{"formula": "isolated Mo adatom on Zn(0001) at an A step (square microfacet)", "xc": "r²SCAN+rVV10", "remark": "this method missed its lab check on metal adatoms; probably depends on the cell's size; functionals disagree on its spin; one such structure, met by chance", "adsorption energy from the isolated gas-phase atom, surface-incorporated or rearranged configuration [eV]": -4.384}
{"formula": "isolated Ti adatom on Au(111)", "xc": "r²SCAN+rVV10", "remark": "this method missed its lab check on metal adatoms; probably depends on the cell's size; one such structure, met by chance", "adsorption energy from the isolated gas-phase atom, surface-incorporated or rearranged configuration [eV]": -4.524}